Computed values

| crystal | case | theory | remark | result |
|---|---|---|---|---|
| bare (111) face of copper | reaction CH3O3S* → CH3O2S* + O* at a full inhibitor layer of methanesulfonic acid (bound by MeSO3H → CH3SO3* + ½ H2; 5.4 per nm²), 1.48 nm² supercell | transition-state theory on r²SCAN+rVV10 | this method missed its lab check on layers' densities and losses; faster ways of decomposing weren't searched; other bonds change too; the initial surface has a lower form; the product can fall back, so it assumes a further step that takes 1 s; the products may lie far above their lowest places; with estimated vibrations | log10(net TOF / s⁻¹) at 150 °C, without competing reactions -7.5; log10(net TOF / s⁻¹) at 250 °C, without competing reactions -6.0; log10(net TOF / s⁻¹) at 350 °C, without competing reactions -5.1; log10(net TOF / s⁻¹) at 450 °C, without competing reactions -4.4 |
| amorphous HfO₂ with 6.7 OH/nm² | reaction Hf(NEtMe)4 → HfC12H32N4(H)* (in which the surface's O-H bond parts, with what it took from the surface in brackets; Hf(NEtMe)4 = tetrakis(ethylmethylamido)hafnium) at a full inhibitor layer of (dimethylamino)trimethylsilane (bound by SiMe3(NMe2) + H* → SiC3H9* + C2H7N; 2.5 per nm²), supercell area 1.19 nm², p_gas = 10 Pa | transition-state theory on r²SCAN+rVV10 | not checked against measurements; a product has no bond to the surface, and might desorb; an unconfirmed saddle; one patch of a glass that a learned potential made; the product can fall back, so it assumes a further step that takes 1 s; with estimated vibrations | log10(net TOF / s⁻¹) at 150 °C, without competing reactions -13.1; log10(net TOF / s⁻¹) at 250 °C, without competing reactions -14.1; log10(net TOF / s⁻¹) at 350 °C, without competing reactions -14.8 |
| clean (100)-oriented TiN surface | reaction ZrCp(NMe2)3 → Zr(C5H5)(NMe2)2* + NMe2* (ZrCp(NMe2)3 = (cyclopentadienyl)tris(dimethylamido)zirconium) at a full inhibitor layer of butanethiol (bound by BuSH → C4H9S* + ½ H2; 5.6 per nm²), supercell area 1.78 nm², p_gas = 10 Pa | transition-state theory on rev-vdW-DF2//r²SCAN+rVV10 | not checked against measurements; a surface atom is drawn up, over an unknown barrier; from a constrained structure, not a true saddle; its electronic state is in doubt; the final products' energy is unknown; the inhibitors move aside, over an unknown barrier; the reference layer relaxed to a lower form; with estimated vibrations | log10(net TOF / s⁻¹) at 150 °C, without competing reactions -79.2; log10(net TOF / s⁻¹) at 250 °C, without competing reactions -65.4; log10(net TOF / s⁻¹) at 350 °C, without competing reactions -56.0 |
| amorphous SiO2 with 4.1 OH per nm² | reaction O-H* + MoCl5 → O-MoCl4* + HCl at a full inhibitor layer of (dimethylamino)dimethyl(octyl)silane (bound by SiMe2(nOct)(NMe2) + H* → SiC10H23* + C2H7N; 2.8 per nm²), 1.45 nm² cell, gas at 10 Pa | transition-state theory on rev-vdW-DF2//r²SCAN+rVV10 | not checked against measurements; a higher saddle may lie on the way; an unconfirmed saddle; one patch of a glass that a learned potential made; the separated products may be too high; the slab has a lower form; with estimated vibrations | log10(net TOF / s⁻¹) at 250 °C, without competing reactions -28.0; log10(net TOF / s⁻¹) at 400 °C, without competing reactions -21.9; log10(net TOF / s⁻¹) at 550 °C, without competing reactions -18.0 |
| bare (0001) face of ruthenium | reaction [C8H17S]* + Ru(tmm)(CO)3 → [C8H17S]Ru(tmm)(CO)2* + CO (Ru(tmm)(CO)3 = tricarbonyl(trimethylenemethane)ruthenium) at a full inhibitor layer of 1-octanethiol (bound by OctSH → C8H17S* + ½ H2; 5.7 per nm²), supercell area 1.57 nm², p_gas = 10 Pa | transition-state theory on rev-vdW-DF2//r²SCAN+rVV10 | not checked against measurements; from a constrained structure, not a true saddle; the final products' energy is unknown; with estimated vibrations | log10(net TOF / s⁻¹) at 150 °C, without competing reactions -43.0; log10(net TOF / s⁻¹) at 250 °C, without competing reactions -35.1; log10(net TOF / s⁻¹) at 350 °C, without competing reactions -29.6 |
| bare W(110) | reaction HfCl4 → HfCl3* + Cl* at a full inhibitor layer of butanethiol (bound by BuSH → C4H9S* + ½ H2; 6.1 per nm²), 1.48 nm² cell, gas at 10 Pa | transition-state theory on optB88-vdW//r²SCAN+rVV10 | not checked against measurements; from a constrained structure, not a true saddle; the final products' energy is unknown; the top may be a constrained point on the way into the layer; with estimated vibrations | log10(net TOF / s⁻¹) at 150 °C, without competing reactions -44.9; log10(net TOF / s⁻¹) at 250 °C, without competing reactions -36.5; log10(net TOF / s⁻¹) at 350 °C, without competing reactions -30.8 |
| Mo(110) surface covered by half a monolayer of oxygen on triply coordinated sites in a (2×1) pattern | reaction [C6H6N]* + HfCl4 → Cl* + [C6H6N]HfCl3* at a full inhibitor layer of aniline (bound by aniline → C6H6N* + ½ H2; 3.9 per nm²), supercell area 1.82 nm², p_gas = 10 Pa | transition-state theory on r²SCAN+rVV10 | not checked against measurements; from a constrained structure, not a true saddle; the top may be a constrained point on the way into the layer; with estimated vibrations | log10(net TOF / s⁻¹) at 150 °C, without competing reactions -10.4; log10(net TOF / s⁻¹) at 250 °C, without competing reactions -8.5; log10(net TOF / s⁻¹) at 350 °C, without competing reactions -7.1 |
| hydroxylated (0001) surface of wurtzite ZnO with 5.6 bridging OH groups per nm² | reaction O-H* + HfCl4 → O-HfCl3* + HCl at a full inhibitor layer of aniline (bound by aniline + OH* → C6H6N* + H2O; 4.9 per nm²), less one molecule per cell,, supercell area 1.44 nm², p_gas = 10 Pa | transition-state theory on HSE06-D3(BJ)//r²SCAN+rVV10 | not checked against measurements; from a constrained structure, not a true saddle; other bonds change too; the polar slab has an unscreened field; the reference layer relaxed to a lower form; the true top may be higher; with estimated vibrations | log10(net TOF / s⁻¹) at 150 °C, without competing reactions -9.8; log10(net TOF / s⁻¹) at 250 °C, without competing reactions -8.2; log10(net TOF / s⁻¹) at 350 °C, without competing reactions -7.0 |